DFT results

According to r2SCAN+rVV10, the reaction OH* + BuCCH → C6H9* + H2O (BuCCH = 1-hexyne) on amorphous HfO2 surface bearing 6.7 OH groups per nm² (1.19 nm² cell) (remark: one patch of a glass that a learned potential made) has a d_TS(H–O) of the bond formed in the reaction of 1.20 Å, a d_TS(Hf–C) of the bond formed in the reaction of 2.47 Å, a C–H separation at the saddle point for the bond that breaks of 1.38 Å, a Hf–O separation at the saddle point for the bond that breaks of 2.31 Å, a lower bound on the imaginary frequency along the reaction coordinate at the transition state of 819 cm⁻¹ and a zero-point energy difference between the transition state and the separated reactants of -0.07 eV.
At the r2SCAN+rVV10 level, the reaction OH* + ethanedithiol → C2H5S2* + H2O (ethanedithiol = 1,2-ethanedithiol) on SiOCH model surface of methylated a-SiO2 (2.8 Si-CH3/nm², 1.4 OH/nm²) (1.45 nm² cell) (remark: one patch of a glass that a learned potential made; the slab may have a lower form) shows a d_TS(H–O) of the bond formed in the reaction of 1.13 Å, a d_TS(Si–S) of the bond formed in the reaction of 2.45 Å, a S–H separation at the saddle point for the bond that breaks of 1.76 Å, a Si–O separation at the saddle point for the bond that breaks of 1.77 Å, a lower bound on the imaginary frequency along the reaction coordinate at the transition state of 764 cm⁻¹ and a zero-point energy difference between the transition state and the separated reactants of -0.03 eV.
At the r2SCAN+rVV10 level, the reaction MoOCl4* + H2 → MoHCl4(OH)* on amorphous Al2O3 with 7.2 OH per nm², carrying the product of MoCl5 → MoCl4* + Cl* (with one of the surface's O pulled off it and onto the Mo in the product's settled form, so that the unit has no bond to the surface) (1.11 nm² cell) (remark: one patch of a glass that a learned potential made; the precursor's own reaction is doubtful; the slab has a lower form) shows a d_TS(H–O) of the bond formed in the reaction of 1.17 Å, a d_TS(Mo–H) of the bond formed in the reaction of 1.84 Å, a H-H distance at the transition state, for a bond that the reaction breaks of 1.14 Å and a lower bound on the imaginary frequency along the reaction coordinate at the transition state of 1406 cm⁻¹.